DFT results

According to DFT (PBEsol), Mg replacing Ca (MgCa) (13-fold site) in Ca4In2O (I41/amd) (1 of 16 replaced) has an electronic density of states near the Fermi level (within about 0.4 eV) of 0.311 states/eV per atom.
According to HSE03, a neutral Ta-on-Nb antisite in TiTa2NbC4 (P4/mmm) (32-atom cell) has an electronic density of states near the Fermi level (within about 0.4 eV) of 0.272 states/eV per atom.
According to DFT (r2SCAN), a neutral Ga self-interstitial (Ga_i) in Ti3GaC (Pm-3m) (cell size N_atoms = 40) has an electronic density of states near the Fermi level (within about 0.4 eV) of 0.699 states/eV per atom.
At the DFT (PBEsol) level, Bi replacing Sn (BiSn) in Ta3Sn (Pm-3n) (12.5% Bi doping) shows an electronic density of states near the Fermi level (within about 0.4 eV) of 0.945 states/eV per atom.
At the DFT (PBEsol) level, Y5ZrSb6 (C2/m) shows an electronic density of states near the Fermi level (within about 0.4 eV) of 0.278 states/eV per atom, an arithmetic mean of the Voigt and Reuss shear moduli of 40.27 GPa, an isotropic Young's modulus in the Voigt–Reuss–Hill (VRH) scheme of 101.6 GPa, a Poisson's ratio (Hill) of 0.262, a longitudinal sound speed in the polycrystalline material of 4.440 km s⁻¹ and a shear sound speed (polycrystalline) of 2.522 km s⁻¹.
According to DFT (PBEsol), Sr5Ge3 (I4/mcm) (remark: doubtful: it relaxed to a cell whose proportions differ from the given one's by over 8%) has an electronic density of states near the Fermi level (within about 0.4 eV) of 0.506 states/eV per atom.
At the hybrid DFT (HSE06) level, Cd substituting for Sn in MoSn2 (I4/mcm) (1 in 16) shows an electronic density of states near the Fermi level (within about 0.4 eV) of 0.316 states/eV per atom.
At the rVV10 level, neutral S on the Pt site (SPt) (next to 6 Se) in SnPt2S2Se4 (P3m1) (cell size N_atoms = 36) shows an electronic density of states near the Fermi level (within about 0.4 eV) of 0.209 states/eV per atom.
According to DFT (PBEsol), a neutral Ni monovacancy (VNi) in Co2NiCuAl4 (P4/mmm) (cell size N_atoms = 32) has an electronic density of states near the Fermi level (within about 0.4 eV) of 0.517 states/eV per atom, a spin polarization around the Fermi energy of -0.77 % and a maximum atom-resolved spin moment of 0.107 μB.
At the HSE06+D3(BJ) level, Ta2W3S8Se2 (P1) (remark: doubtful: the average over energy may be far from the value at the Fermi level itself, and can even change the other way) shows an electronic density of states near the Fermi level (within about 0.4 eV) of 0.150 states/eV per atom.
According to vdW-DF, Sb substituting for Si (next to 3 Ru, 4 Sc and 2 Ti) in Sc2TiRu3Si3 (Cm) (1 in 9) has an electronic density of states near the Fermi level (within about 0.4 eV) of 0.448 states/eV per atom.
According to hybrid DFT (HSE06), BaSrPt (P3m1) has an electronic density of states near the Fermi level (within about 0.4 eV) of 0.396 states/eV per atom.
According to SCAN+rVV10, Ir5Ge7 (I4mm) has an electronic density of states near the Fermi level (within about 0.4 eV) of 0.376 states/eV per atom.
According to hybrid DFT (HSE06), Sc substituting for Ca in CaMg2La (Fm-3m) (1 in 8) has an electronic density of states near the Fermi level (within about 0.4 eV) of 0.717 states/eV per atom.
According to r²SCAN+SOC, neutral Al on the La site (AlLa) in La2Au3GaAl4 (P-4m2) (cell size N_atoms = 30) has an electronic density of states near the Fermi level (within about 0.4 eV) of 0.405 states/eV per atom.
According to mBEEF, L12 triiron aluminide (Pm-3m) has an electronic density of states near the Fermi level (within about 0.4 eV) of 0.459 states/eV per atom, a spin polarization around the Fermi energy of -48.32 % and a maximum atom-resolved spin moment of 2.482 μB. Experimentally, Fe3Al (bcc, CsCl superlattice) has an ordered moment of 1.46 μB (for Fe, Fe I site).